Br6K2NpRb (space group P21/c)
functional: r2SCAN+U
average net Bader charge per Rb atom: 0.85 e
average net Bader charge per K atom: 0.87 e
average net Bader charge per Np atom: 2.00 e
average net Bader charge per Br atom: -0.77 e

MnRhZn2 (space group Fm-3m)
functional: r2SCAN
average net Bader charge per Mn atom: 0.65 e
average net Bader charge per Rh atom: -0.91 e
average net Bader charge per Zn atom: 0.13 e

BaSrPd2Tl4 (space group Amm2)
functional: r2SCAN
average net Bader charge per Ba atom: 1.22 e
average net Bader charge per Sr atom: 1.38 e
average net Bader charge per Pd atom: -0.72 e
average net Bader charge per Tl atom: -0.29 e

Ba3Mo2N8Sr3 (space group P212121)
functional: r2SCAN
average net Bader charge per Ba atom: 1.42 e
average net Bader charge per Sr atom: 1.50 e
average net Bader charge per Mo atom: 2.06 e
average net Bader charge per N atom: -1.61 e

Ba2InSe5Tm (space group Cmc21)
functional: r2SCAN+rVV10
average net Bader charge per Ba atom: 1.46 e
average net Bader charge per Tm atom: 1.90 e
average net Bader charge per In atom: 1.10 e
average net Bader charge per Se atom: -1.18 e

Ir3Sc2Zr2 (space group R-3m)
functional: r2SCAN
average net Bader charge per Sc atom: 1.56 e
average net Bader charge per Zr atom: 1.71 e
average net Bader charge per Ir atom: -2.18 e

Ba4Zn3Bi8 (space group P-4m2)
functional: r2SCAN+rVV10
average net Bader charge per Ba atom: 1.24 e
average net Bader charge per Zn atom: 0.15 e
average net Bader charge per Bi atom: -0.68 e

C12H22N6O10 (space group P-1)
functional: r2SCAN+rVV10
average net Bader charge per C atom: 0.66 e
average net Bader charge per H atom: 0.33 e
average net Bader charge per O atom: -0.75 e
average net Bader charge per N atom: -1.27 e